Relaxed structures from a DFT study of Cr at the (20-21)[1-210] symmetric tilt grain boundary in hcp Ru

They can include metastable forms and reference structures, such as a clean host or a free molecule. Learned potentials proposed many of the starting structures, and made any amorphous part.

A periodic cell (CrRu131, net moment 0.7 μB), relaxed in r2SCAN with the first 18 atoms held:
132
Lattice="8.1123 0 0 -4.0562 8.8405 0 0 0 25.0707" pbc="T T T"
Ru 1.352 1.648 0
Ru 4.056 1.648 0
Ru 6.76 1.648 0
Ru -1.352 8.221 0
Ru 1.352 8.221 0
Ru 4.056 8.221 0
Ru -1.352 4.112 1.175
Ru 1.352 4.112 1.175
Ru 4.056 4.112 1.175
Ru -2.704 6.351 1.331
Ru 0 6.351 1.331
Ru 2.704 6.351 1.331
Ru -2.704 6.351 23.74
Ru 0 6.351 23.74
Ru 2.704 6.351 23.74
Ru -1.352 4.112 23.895
Ru 1.352 4.112 23.895
Ru 4.056 4.112 23.895
Ru 1.349 0.002 2.207
Ru 4.053 0.003 2.206
Ru 6.758 0.002 2.207
Ru -0.001 2.247 2.369
Ru 2.703 2.247 2.368
Ru 5.408 2.247 2.368
Ru -0.001 4.712 3.39
Ru 2.703 4.713 3.391
Ru 5.406 4.713 3.391
Ru -1.353 6.992 3.522
Ru 1.351 6.992 3.522
Ru 4.056 6.992 3.522
Ru -0.003 0.611 4.485
Ru 2.702 0.612 4.486
Ru 5.404 0.612 4.486
Ru 1.353 2.861 4.663
Ru 4.056 2.864 4.668
Ru 6.759 2.861 4.663
Ru -1.357 5.35 5.62
Ru 1.348 5.35 5.62
Ru 4.052 5.351 5.622
Ru -2.704 7.609 5.808
Ru 0 7.608 5.809
Ru 2.704 7.609 5.808
Ru 1.348 1.227 6.735
Ru 4.052 1.226 6.738
Ru 6.756 1.227 6.735
Ru 0 3.486 6.922
Ru 2.704 3.486 6.924
Ru 5.409 3.486 6.924
Ru -2.707 5.974 7.881
Ru -0.003 5.972 7.882
Ru 2.7 5.974 7.881
Ru -1.351 8.224 8.062
Ru 1.349 8.224 8.062
Ru 4.056 8.223 8.058
Ru -0.004 1.85 9.016
Ru 2.7 1.845 9.025
Ru 5.404 1.844 9.025
Ru -1.343 4.124 9.151
Ru 1.339 4.124 9.151
Ru 4.054 4.124 9.156
Ru -1.344 6.574 10.19
Ru 1.336 6.574 10.191
Ru 4.052 6.595 10.166
Ru -2.707 8.835 10.334
Ru -0.001 8.824 10.339
Ru 2.704 8.835 10.334
Ru 1.33 2.499 11.211
Ru 4.051 2.482 11.204
Ru 6.771 2.498 11.211
Cr -0.003 4.72 11.354
Ru 2.699 4.724 11.362
Ru 5.408 4.725 11.362
Ru -0.002 0.617 12.535
Ru 2.701 0.621 12.536
Ru 5.408 0.621 12.536
Ru -2.709 7.191 12.535
Ru -0.004 7.192 12.522
Ru 2.699 7.191 12.535
Ru 0 4.712 13.613
Ru 2.712 4.722 13.709
Ru 5.4 4.723 13.708
Ru 1.347 2.483 13.865
Ru 4.053 2.481 13.865
Ru 6.76 2.483 13.865
Ru -2.704 8.83 14.74
Ru 0 8.831 14.732
Ru 2.703 8.83 14.739
Ru -1.348 6.583 14.882
Ru 1.345 6.583 14.883
Ru 4.054 6.586 14.902
Ru -1.351 4.124 15.917
Ru 1.35 4.124 15.918
Ru 4.056 4.121 15.923
Ru -0.001 1.845 16.052
Ru 2.703 1.843 16.051
Ru 5.407 1.843 16.05
Ru -1.352 8.222 17.01
Ru 1.35 8.223 17.01
Ru 4.056 8.222 17.013
Ru -2.704 5.975 17.189
Ru -0.002 5.971 17.187
Ru 2.7 5.975 17.189
Ru 0.001 3.485 18.148
Ru 2.701 3.488 18.142
Ru 5.413 3.488 18.142
Ru 1.349 1.225 18.335
Ru 4.054 1.226 18.335
Ru 6.757 1.225 18.335
Ru -2.703 7.609 19.263
Ru 0.001 7.608 19.263
Ru 2.704 7.609 19.263
Ru -1.354 5.35 19.45
Ru 4.053 5.348 19.448
Ru 1.349 5.35 19.45
Ru 1.353 2.861 20.407
Ru 4.057 2.861 20.407
Ru 6.76 2.861 20.407
Ru -0.001 0.61 20.585
Ru 2.703 0.611 20.585
Ru 5.407 0.611 20.585
Ru 4.055 6.992 21.549
Ru -1.353 6.992 21.55
Ru 1.351 6.992 21.55
Ru -0.001 4.712 21.68
Ru 2.703 4.713 21.679
Ru 5.407 4.713 21.679
Ru -0.001 2.247 22.701
Ru 2.703 2.247 22.7
Ru 5.408 2.247 22.7
Ru 1.35 0.003 22.865
Ru 4.054 0.002 22.865
Ru 6.758 0.002 22.865

A periodic cell (CrRu131, net moment 1 μB), relaxed in r2SCAN with the first 18 atoms held:
132
Lattice="8.1123 0 0 -4.0562 8.8405 0 0 0 25.0707" pbc="T T T"
Ru 1.352 1.648 0
Ru 4.056 1.648 0
Ru 6.76 1.648 0
Ru -1.352 8.221 0
Ru 1.352 8.221 0
Ru 4.056 8.221 0
Ru -1.352 4.112 1.175
Ru 1.352 4.112 1.175
Ru 4.056 4.112 1.175
Ru -2.704 6.351 1.331
Ru 0 6.351 1.331
Ru 2.704 6.351 1.331
Ru -2.704 6.351 23.74
Ru 0 6.351 23.74
Ru 2.704 6.351 23.74
Ru -1.352 4.112 23.895
Ru 1.352 4.112 23.895
Ru 4.056 4.112 23.895
Ru 1.349 0.003 2.207
Ru 4.053 0.003 2.205
Ru 6.758 0.003 2.207
Ru 0 2.248 2.369
Ru 2.704 2.247 2.368
Ru 5.408 2.247 2.368
Ru -0.001 4.713 3.389
Ru 2.703 4.713 3.39
Ru 5.406 4.714 3.389
Ru -1.353 6.993 3.52
Ru 1.352 6.993 3.52
Ru 4.056 6.994 3.526
Ru -0.003 0.613 4.485
Ru 2.701 0.613 4.483
Ru 5.405 0.613 4.483
Ru 1.352 2.863 4.661
Ru 4.056 2.862 4.663
Ru 6.76 2.863 4.661
Ru -1.355 5.352 5.618
Ru 1.348 5.352 5.617
Ru 4.052 5.351 5.62
Ru -2.703 7.611 5.806
Ru 0 7.611 5.807
Ru 2.704 7.611 5.806
Ru 1.347 1.23 6.734
Ru 4.052 1.227 6.735
Ru 6.757 1.23 6.734
Ru 0.001 3.487 6.92
Ru 2.706 3.49 6.918
Ru 5.407 3.49 6.918
Ru -2.707 5.975 7.877
Ru -0.003 5.979 7.877
Ru 2.701 5.976 7.877
Ru -1.344 8.228 8.062
Ru 1.344 8.228 8.062
Ru 4.056 8.221 8.057
Ru -0.004 1.85 9.014
Ru 2.707 1.843 9.022
Ru 5.399 1.842 9.023
Ru -1.352 4.127 9.149
Ru 1.349 4.127 9.15
Ru 4.054 4.114 9.152
Ru -1.344 6.598 10.176
Ru 1.339 6.598 10.177
Ru 4.053 6.59 10.165
Ru -2.705 8.837 10.333
Cr 0 8.838 10.33
Ru 2.704 8.836 10.334
Ru 1.347 2.481 11.204
Ru 4.051 2.473 11.198
Ru 6.754 2.482 11.204
Ru -0.001 4.728 11.357
Ru 2.701 4.73 11.356
Ru 5.408 4.73 11.356
Ru -0.001 0.615 12.537
Ru 2.709 0.608 12.521
Ru 5.399 0.608 12.52
Ru -2.706 7.189 12.532
Ru -0.005 7.178 12.518
Ru 2.697 7.189 12.532
Ru -0.001 4.717 13.712
Ru 2.702 4.721 13.706
Ru 5.408 4.722 13.706
Ru 1.352 2.481 13.863
Ru 4.053 2.475 13.86
Ru 6.754 2.48 13.862
Ru -2.703 8.827 14.737
Ru -0.001 8.825 14.73
Ru 2.701 8.827 14.737
Ru -1.356 6.584 14.906
Ru 1.352 6.584 14.906
Ru 4.054 6.585 14.897
Ru -1.355 4.117 15.922
Ru 1.352 4.118 15.923
Ru 4.055 4.118 15.918
Ru -0.002 1.839 16.049
Ru 2.703 1.839 16.05
Ru 5.406 1.839 16.05
Ru -1.353 8.222 17.016
Ru 1.35 8.222 17.016
Ru 4.055 8.222 17.01
Ru -2.707 5.971 17.192
Ru -0.003 5.971 17.193
Ru 2.701 5.971 17.192
Ru 0 3.483 18.15
Ru 2.705 3.483 18.15
Ru 5.408 3.483 18.15
Ru 1.349 1.224 18.337
Ru 4.053 1.223 18.337
Ru 6.757 1.223 18.337
Ru -2.704 7.606 19.264
Ru 0 7.606 19.265
Ru 2.704 7.606 19.264
Ru -1.356 5.347 19.452
Ru 1.349 5.347 19.452
Ru 4.053 5.348 19.452
Ru 1.352 2.859 20.409
Ru 4.056 2.859 20.409
Ru 6.76 2.859 20.409
Ru -0.002 0.609 20.586
Ru 2.702 0.609 20.587
Ru 5.407 0.609 20.587
Ru -1.354 6.991 21.551
Ru 1.351 6.991 21.551
Ru 4.055 6.991 21.551
Ru -0.001 4.711 21.681
Ru 2.703 4.711 21.681
Ru 5.407 4.711 21.681
Ru -0.001 2.246 22.702
Ru 2.703 2.246 22.702
Ru 5.407 2.246 22.703
Ru 1.35 0.002 22.865
Ru 4.054 0.002 22.865
Ru 6.758 0.002 22.865

A periodic cell (CrRu131, net moment 1 μB), relaxed in r2SCAN with the first 18 atoms held:
132
Lattice="8.1123 0 0 -4.0562 8.8405 0 0 0 25.0707" pbc="T T T"
Ru 1.352 1.648 0
Ru 4.056 1.648 0
Ru 6.76 1.648 0
Ru -1.352 8.221 0
Ru 1.352 8.221 0
Ru 4.056 8.221 0
Ru -1.352 4.112 1.175
Ru 1.352 4.112 1.175
Ru 4.056 4.112 1.175
Ru -2.704 6.351 1.331
Ru 0 6.351 1.331
Ru 2.704 6.351 1.331
Ru -2.704 6.351 23.74
Ru 0 6.351 23.74
Ru 2.704 6.351 23.74
Ru -1.352 4.112 23.895
Ru 1.352 4.112 23.895
Ru 4.056 4.112 23.895
Ru 1.349 0.002 2.206
Ru 4.054 0.002 2.206
Ru 6.757 0.002 2.206
Ru -0.001 2.246 2.367
Ru 2.704 2.246 2.367
Ru 5.408 2.248 2.375
Ru -0.002 4.712 3.389
Ru 2.703 4.712 3.389
Ru 5.407 4.712 3.39
Ru -1.353 6.992 3.52
Ru 1.351 6.991 3.522
Ru 4.056 6.992 3.52
Ru -0.003 0.611 4.482
Ru 2.7 0.611 4.482
Ru 5.405 0.608 4.486
Ru 1.352 2.861 4.663
Ru 4.056 2.861 4.663
Ru 6.761 2.861 4.662
Ru -1.357 5.348 5.62
Ru 1.347 5.348 5.621
Ru 4.052 5.349 5.62
Ru -2.704 7.606 5.806
Ru 0.002 7.609 5.804
Ru 2.703 7.609 5.804
Ru 1.348 1.228 6.731
Ru 4.051 1.226 6.734
Ru 6.756 1.225 6.734
Ru 0.01 3.487 6.925
Ru 2.695 3.487 6.925
Ru 5.408 3.481 6.922
Ru -2.708 5.973 7.875
Ru 0.008 5.966 7.885
Ru 2.689 5.966 7.885
Ru -1.354 8.222 8.056
Ru 1.351 8.213 8.059
Ru 4.057 8.222 8.056
Ru 0.002 1.845 9.017
Ru 2.695 1.846 9.017
Ru 5.404 1.845 9.015
Ru -1.349 4.123 9.149
Cr 1.351 4.112 9.129
Ru 4.049 4.123 9.15
Ru -1.354 6.585 10.168
Ru 1.348 6.588 10.157
Ru 4.052 6.586 10.169
Ru 1.351 0.001 10.327
Ru -0.005 8.834 10.331
Ru 2.707 8.833 10.331
Ru 1.346 2.498 11.189
Ru 4.048 2.486 11.201
Ru 6.756 2.487 11.201
Ru 0.016 4.718 11.339
Ru 2.683 4.718 11.338
Ru 5.406 4.726 11.362
Ru -0.002 0.616 12.533
Ru 2.702 0.616 12.533
Ru 5.406 0.618 12.533
Ru -2.709 7.189 12.533
Ru -0.005 7.194 12.532
Ru 2.7 7.194 12.532
Ru -0.004 4.728 13.701
Ru 2.706 4.728 13.7
Ru 5.407 4.728 13.712
Ru 1.348 2.487 13.858
Ru 4.051 2.487 13.861
Ru 6.758 2.487 13.861
Ru -2.705 8.836 14.736
Ru 0 8.837 14.738
Ru 2.703 8.837 14.738
Ru -1.353 6.593 14.9
Ru 1.351 6.593 14.895
Ru 4.054 6.593 14.9
Ru -1.354 4.125 15.921
Ru 1.351 4.129 15.907
Ru 4.055 4.126 15.921
Ru 5.406 1.846 16.049
Ru -0.001 1.847 16.051
Ru 2.702 1.847 16.051
Ru -1.353 8.227 17.016
Ru 1.351 8.227 17.014
Ru 4.055 8.227 17.015
Ru -2.707 5.977 17.193
Ru -0.002 5.976 17.192
Ru 2.701 5.976 17.192
Ru 0.002 3.488 18.15
Ru 2.704 3.488 18.15
Ru 5.409 3.488 18.148
Ru 1.349 1.229 18.337
Ru 4.053 1.228 18.337
Ru 6.758 1.228 18.337
Ru -2.704 7.611 19.265
Ru 0.001 7.611 19.264
Ru 2.704 7.611 19.264
Ru -1.355 5.351 19.451
Ru 1.349 5.351 19.451
Ru 4.053 5.351 19.451
Ru 1.352 2.863 20.408
Ru 4.056 2.863 20.408
Ru 6.761 2.863 20.407
Ru -0.002 0.612 20.587
Ru 2.703 0.612 20.587
Ru 5.407 0.613 20.587
Ru -1.353 6.993 21.55
Ru 1.351 6.994 21.551
Ru 4.055 6.993 21.55
Ru -0.001 4.713 21.68
Ru 2.703 4.713 21.68
Ru 5.407 4.713 21.681
Ru -0.001 2.247 22.702
Ru 2.703 2.247 22.702
Ru 5.407 2.247 22.702
Ru 1.35 0.003 22.865
Ru 4.054 0.003 22.865
Ru 6.758 0.003 22.865

A periodic cell (CrRu131, net moment 0.7 μB), relaxed in r2SCAN with the first 18 atoms held:
132
Lattice="8.1123 0 0 -4.0562 8.8405 0 0 0 25.0707" pbc="T T T"
Ru 1.352 1.648 0
Ru 4.056 1.648 0
Ru 6.76 1.648 0
Ru -1.352 8.221 0
Ru 1.352 8.221 0
Ru 4.056 8.221 0
Ru -1.352 4.112 1.175
Ru 1.352 4.112 1.175
Ru 4.056 4.112 1.175
Ru -2.704 6.351 1.331
Ru 0 6.351 1.331
Ru 2.704 6.351 1.331
Ru -2.704 6.351 23.74
Ru 0 6.351 23.74
Ru 2.704 6.351 23.74
Ru -1.352 4.112 23.895
Ru 1.352 4.112 23.895
Ru 4.056 4.112 23.895
Ru 1.348 0.002 2.207
Ru 4.053 0.002 2.207
Ru 6.757 0.002 2.207
Ru -0.001 2.247 2.369
Ru 2.703 2.246 2.368
Ru 5.408 2.246 2.369
Ru -0.002 4.712 3.39
Ru 2.702 4.712 3.39
Ru 5.406 4.712 3.39
Ru -1.354 6.991 3.521
Ru 1.352 6.992 3.521
Ru 4.055 6.992 3.521
Ru -0.004 0.61 4.485
Ru 2.701 0.611 4.486
Ru 5.404 0.611 4.486
Ru 1.352 2.861 4.663
Ru 4.056 2.861 4.663
Ru 6.759 2.861 4.664
Ru -1.357 5.349 5.62
Ru 1.347 5.349 5.621
Ru 4.051 5.349 5.619
Ru -2.704 7.608 5.807
Ru 0 7.609 5.813
Ru 2.704 7.608 5.807
Ru 1.346 1.226 6.735
Ru 4.051 1.227 6.735
Ru 6.756 1.226 6.735
Ru 0 3.486 6.922
Ru 2.703 3.485 6.923
Ru 5.408 3.485 6.923
Ru -2.708 5.973 7.878
Ru -0.004 5.972 7.881
Ru 2.7 5.973 7.878
Ru -1.356 8.222 8.06
Ru 1.353 8.222 8.059
Ru 4.055 8.223 8.063
Ru -0.005 1.84 9.021
Ru 2.696 1.842 9.023
Ru 5.406 1.842 9.023
Ru -1.354 4.12 9.152
Ru 1.348 4.12 9.153
Ru 4.053 4.127 9.151
Ru -1.359 6.589 10.175
Ru 1.351 6.589 10.175
Ru 4.052 6.595 10.182
Ru -2.717 8.833 10.348
Ru -0.002 8.834 10.332
Ru 2.714 8.834 10.348
Ru 1.33 2.473 11.215
Ru 4.049 2.486 11.203
Ru 6.768 2.474 11.214
Ru -0.003 4.721 11.361
Ru 2.699 4.721 11.365
Ru 5.407 4.721 11.365
Cr -0.001 0.608 12.536
Ru 2.742 0.62 12.536
Ru 5.366 0.62 12.536
Ru -2.719 7.215 12.535
Ru -0.005 7.188 12.534
Ru 2.711 7.215 12.535
Ru 0.001 4.724 13.711
Ru 2.703 4.724 13.708
Ru 5.411 4.724 13.707
Ru 1.335 2.475 13.855
Ru 4.054 2.487 13.866
Ru 6.774 2.475 13.854
Ru -2.715 8.835 14.723
Ru 0 8.835 14.738
Ru 2.716 8.835 14.723
Ru -1.355 6.591 14.898
Ru 1.354 6.591 14.897
Ru 4.055 6.597 14.89
Ru -1.351 4.121 15.919
Ru 1.351 4.121 15.919
Ru 4.056 4.127 15.92
Ru -0.001 1.841 16.048
Ru 2.7 1.843 16.047
Ru 5.41 1.843 16.047
Ru -1.355 8.224 17.012
Ru 1.354 8.224 17.012
Ru 4.056 8.225 17.009
Ru -2.705 5.975 17.192
Ru -0.001 5.974 17.19
Ru 2.703 5.975 17.192
Ru 0.002 3.487 18.149
Ru 2.705 3.486 18.148
Ru 5.41 3.487 18.148
Ru 1.349 1.227 18.335
Ru 4.054 1.227 18.335
Ru 6.759 1.227 18.335
Ru -2.702 7.609 19.264
Ru 0.001 7.611 19.259
Ru 2.705 7.609 19.264
Ru -1.354 5.35 19.45
Ru 1.35 5.35 19.45
Ru 4.054 5.35 19.451
Ru 1.353 2.861 20.407
Ru 4.057 2.862 20.407
Ru 6.761 2.862 20.407
Ru -0.001 0.611 20.586
Ru 2.704 0.612 20.584
Ru 5.407 0.612 20.584
Ru -1.354 6.993 21.55
Ru 1.352 6.993 21.55
Ru 4.055 6.993 21.55
Ru -0.001 4.713 21.68
Ru 2.704 4.713 21.68
Ru 5.407 4.713 21.68
Ru -0.001 2.247 22.701
Ru 2.703 2.247 22.702
Ru 5.408 2.247 22.702
Ru 1.35 0.003 22.864
Ru 4.054 0.002 22.864
Ru 6.759 0.003 22.865

A periodic cell (CrRu131, net moment 0.6 μB), relaxed in r2SCAN with the first 18 atoms held:
132
Lattice="8.1123 0 0 -4.0562 8.8405 0 0 0 25.0707" pbc="T T T"
Ru 1.352 1.648 0
Ru 4.056 1.648 0
Ru 6.76 1.648 0
Ru -1.352 8.221 0
Ru 1.352 8.221 0
Ru 4.056 8.221 0
Ru -1.352 4.112 1.175
Ru 1.352 4.112 1.175
Ru 4.056 4.112 1.175
Ru -2.704 6.351 1.331
Ru 0 6.351 1.331
Ru 2.704 6.351 1.331
Ru -2.704 6.351 23.74
Ru 0 6.351 23.74
Ru 2.704 6.351 23.74
Ru -1.352 4.112 23.895
Ru 1.352 4.112 23.895
Ru 4.056 4.112 23.895
Ru 1.349 0.002 2.206
Ru 4.053 0.003 2.209
Ru 6.757 0.002 2.206
Ru 0 2.247 2.368
Ru 2.704 2.247 2.368
Ru 5.408 2.247 2.368
Ru -0.002 4.712 3.389
Ru 2.703 4.712 3.389
Ru 5.407 4.712 3.389
Ru -1.353 6.992 3.521
Ru 1.352 6.992 3.521
Ru 4.055 6.991 3.52
Ru -0.003 0.61 4.483
Ru 2.699 0.611 4.485
Ru 5.407 0.612 4.486
Ru 1.35 2.859 4.662
Ru 4.056 2.861 4.661
Ru 6.761 2.86 4.663
Ru 4.052 5.348 5.618
Ru -1.358 5.351 5.617
Ru 1.349 5.352 5.617
Ru -2.705 7.607 5.806
Ru 0 7.608 5.804
Ru 2.705 7.607 5.806
Ru 1.345 1.229 6.744
Ru 4.052 1.222 6.733
Ru 6.76 1.229 6.745
Ru 0 3.485 6.927
Ru 2.702 3.482 6.918
Ru 5.411 3.482 6.919
Ru -2.707 5.973 7.875
Ru -0.003 5.965 7.876
Ru 2.7 5.973 7.875
Ru -1.354 8.223 8.055
Ru 1.353 8.224 8.055
Ru 4.055 8.232 8.066
Cr -0.005 1.84 9.026
Ru 2.693 1.841 9.008
Ru 5.411 1.841 9.008
Ru -1.347 4.114 9.141
Ru 1.342 4.114 9.142
Ru 4.054 4.119 9.147
Ru -1.354 6.585 10.165
Ru 1.347 6.586 10.165
Ru 4.053 6.595 10.165
Ru -2.713 8.839 10.319
Ru -0.001 8.831 10.33
Ru 2.711 8.839 10.318
Ru 1.334 2.479 11.193
Ru 4.05 2.485 11.2
Ru 6.766 2.479 11.194
Ru -0.002 4.715 11.356
Ru 2.7 4.722 11.354
Ru 5.408 4.722 11.355
Ru -0.002 0.612 12.531
Ru 2.704 0.614 12.532
Ru 5.405 0.614 12.532
Ru -2.709 7.185 12.533
Ru -0.005 7.187 12.529
Ru 2.699 7.185 12.534
Ru -0.001 4.726 13.71
Ru 2.703 4.723 13.708
Ru 5.408 4.723 13.708
Ru 1.348 2.483 13.861
Ru 4.052 2.485 13.86
Ru 6.757 2.483 13.861
Ru -2.704 8.833 14.736
Ru -0.001 8.833 14.737
Ru 2.703 8.833 14.736
Ru -1.354 6.59 14.9
Ru 1.35 6.59 14.901
Ru 4.054 6.589 14.898
Ru -1.354 4.124 15.92
Ru 1.352 4.124 15.92
Ru 4.055 4.123 15.922
Ru -0.002 1.845 16.046
Ru 2.702 1.843 16.05
Ru 5.407 1.844 16.05
Ru -1.353 8.225 17.015
Ru 1.351 8.225 17.015
Ru 4.055 8.225 17.013
Ru -2.707 5.974 17.194
Ru -0.003 5.974 17.193
Ru 2.701 5.974 17.193
Ru 0.001 3.485 18.15
Ru 2.705 3.486 18.15
Ru 5.409 3.486 18.15
Ru 1.349 1.226 18.337
Ru 4.053 1.226 18.337
Ru 6.757 1.227 18.337
Ru -2.704 7.609 19.265
Ru 0.001 7.609 19.264
Ru 2.705 7.609 19.264
Ru -1.355 5.35 19.452
Ru 1.349 5.35 19.452
Ru 4.053 5.35 19.452
Ru 1.352 2.861 20.408
Ru 4.056 2.861 20.408
Ru 6.76 2.861 20.408
Ru -0.001 0.611 20.586
Ru 2.703 0.611 20.587
Ru 5.407 0.611 20.587
Ru -1.353 6.993 21.551
Ru 1.351 6.993 21.551
Ru 4.055 6.993 21.551
Ru -0.001 4.713 21.681
Ru 2.703 4.713 21.681
Ru 5.407 4.713 21.681
Ru -0.001 2.247 22.702
Ru 2.703 2.247 22.702
Ru 5.407 2.247 22.702
Ru 1.35 0.003 22.865
Ru 4.054 0.003 22.865
Ru 6.758 0.003 22.865

A periodic cell (CrRu131, net moment 0.7 μB), relaxed in r2SCAN with the first 18 atoms held:
132
Lattice="8.1123 0 0 -4.0562 8.8405 0 0 0 25.0707" pbc="T T T"
Ru 1.352 1.648 0
Ru 4.056 1.648 0
Ru 6.76 1.648 0
Ru -1.352 8.221 0
Ru 1.352 8.221 0
Ru 4.056 8.221 0
Ru -1.352 4.112 1.175
Ru 1.352 4.112 1.175
Ru 4.056 4.112 1.175
Ru -2.704 6.351 1.331
Ru 0 6.351 1.331
Ru 2.704 6.351 1.331
Ru -2.704 6.351 23.74
Ru 0 6.351 23.74
Ru 2.704 6.351 23.74
Ru -1.352 4.112 23.895
Ru 1.352 4.112 23.895
Ru 4.056 4.112 23.895
Ru 1.349 0.001 2.206
Ru 4.053 0.002 2.206
Ru 6.757 0.002 2.206
Ru 0 2.246 2.366
Ru 2.704 2.246 2.366
Ru 5.408 2.247 2.369
Ru -0.002 4.711 3.388
Ru 2.703 4.711 3.388
Ru 5.407 4.713 3.392
Ru -1.353 6.992 3.52
Ru 1.352 6.991 3.52
Ru 4.056 6.992 3.52
Ru -0.003 0.61 4.483
Ru 2.701 0.61 4.483
Ru 5.405 0.61 4.484
Ru 1.352 2.859 4.661
Ru 4.057 2.86 4.661
Ru 6.76 2.86 4.661
Ru -1.355 5.348 5.619
Ru 1.348 5.348 5.617
Ru 4.051 5.348 5.619
Ru -2.704 7.608 5.805
Ru 0.001 7.606 5.806
Ru 2.703 7.606 5.805
Ru 1.348 1.224 6.734
Ru 4.052 1.226 6.732
Ru 6.757 1.226 6.732
Ru 0 3.481 6.919
Ru 2.705 3.482 6.919
Ru 5.409 3.484 6.919
Ru -2.707 5.969 7.876
Ru -0.002 5.972 7.881
Ru 2.701 5.972 7.881
Ru -1.35 8.218 8.055
Ru 1.352 8.217 8.064
Ru 4.054 8.218 8.055
Ru -0.006 1.839 9.015
Ru 2.702 1.839 9.014
Ru 5.404 1.833 9.021
Ru -1.352 4.124 9.148
Ru 1.35 4.123 9.146
Ru 4.052 4.123 9.148
Ru -1.351 6.587 10.159
Cr 1.348 6.595 10.177
Ru 4.048 6.588 10.16
Ru -2.705 8.833 10.332
Ru 0.008 8.824 10.328
Ru 2.694 8.824 10.329
Ru 1.346 2.492 11.198
Ru 4.048 2.485 11.204
Ru 6.757 2.485 11.204
Ru 0.008 4.739 11.342
Ru 2.693 4.739 11.343
Ru 5.407 4.723 11.36
Ru 0.001 0.616 12.534
Ru 2.7 0.616 12.534
Ru 5.406 0.614 12.534
Ru -2.709 7.19 12.533
Ru -0.002 7.189 12.538
Ru 2.696 7.189 12.538
Ru -0.001 4.73 13.706
Ru 2.703 4.73 13.707
Ru 5.407 4.729 13.709
Ru 1.348 2.487 13.861
Ru 4.051 2.487 13.862
Ru 6.757 2.487 13.862
Ru -2.705 8.836 14.74
Ru 0 8.837 14.74
Ru 2.703 8.837 14.74
Ru -1.354 6.591 14.902
Ru 1.35 6.593 14.899
Ru 4.054 6.591 14.902
Ru -1.354 4.126 15.921
Ru 1.351 4.128 15.919
Ru 4.055 4.126 15.921
Ru -0.001 1.846 16.052
Ru 2.701 1.846 16.052
Ru 5.406 1.847 16.051
Ru -1.353 8.227 17.017
Ru 1.351 8.227 17.016
Ru 4.055 8.227 17.017
Ru -2.707 5.977 17.194
Ru -0.003 5.976 17.196
Ru 2.701 5.976 17.196
Ru 0.001 3.487 18.15
Ru 2.704 3.488 18.15
Ru 5.409 3.488 18.15
Ru 1.349 1.228 18.338
Ru 4.053 1.228 18.338
Ru 6.757 1.228 18.338
Ru -2.704 7.611 19.265
Ru 0 7.611 19.266
Ru 2.705 7.611 19.266
Ru -1.355 5.351 19.452
Ru 1.349 5.351 19.453
Ru 4.053 5.351 19.452
Ru 1.352 2.862 20.409
Ru 4.056 2.862 20.409
Ru 6.76 2.862 20.409
Ru -0.001 0.612 20.587
Ru 2.703 0.612 20.587
Ru 5.407 0.612 20.587
Ru -1.353 6.993 21.551
Ru 1.351 6.993 21.552
Ru 4.055 6.993 21.551
Ru -0.001 4.713 21.681
Ru 2.703 4.713 21.681
Ru 5.407 4.713 21.681
Ru -0.001 2.247 22.702
Ru 2.703 2.247 22.703
Ru 5.407 2.247 22.702
Ru 1.35 0.003 22.865
Ru 4.054 0.003 22.866
Ru 6.758 0.003 22.866
